Calculated properties

With PET-OMat-S (machine-learned potential), we obtain for Ga2Hf2VZn2Zr [No. 21] an incompressibility of 108 GPa. With rVV10, we obtain for Ag2HfZn [No. 225] an incompressibility of 112 GPa. Calculations on HfNbAl4 [F-43m] with PET-MAD-S 1.6 (machine-learned potential) yield an incompressibility of 132 GPa. Calculations on CMoNTi [No. 157] with PBEsol yield an incompressibility of 272 GPa. Calculations on Cs2CaCd2S4 [C2/m] with PBEsol yield an incompressibility of 29 GPa. Calculations on GaPdPt2 [No. 123] with PET-OMat-S (machine-learned potential) yield an incompressibility of 182 GPa. Calculations on CsSrAs [P4/nmm] with PET-OMAD-S (machine-learned potential) yield an incompressibility of 19 GPa. With vdW-DF2, we obtain for CuMg3Pd2 [No. 123] an incompressibility of 73 GPa. Calculations on Ag2CdSnSe2Te2 [Fmm2] with PET-MAD-S 1.6 (machine-learned potential) yield an incompressibility of 44 GPa. With SevenNet-0 (machine-learned potential), we obtain for Ba2Mg3Zn [R-3m] an incompressibility of 21 GPa. With PBEsol, we obtain for AgPd2Zn [No. 123] an incompressibility of 159 GPa. Calculations on Cs2PtCl2Br2 [Pmm2] with PET-OMAD-S (machine-learned potential) yield an incompressibility of 10 GPa. With PBEsol, we obtain for ClH4Na5 [No. 71] an incompressibility of 24 GPa. Calculations on ScPt2Cd [I-4m2] with PBEsol yield an incompressibility of 165 GPa. With HSE06, we obtain for Sr5Se4Te [I4/m] an incompressibility of 41 GPa. Calculations on La3S4Sc [No. 221] with PBEsol yield an incompressibility of 91 GPa.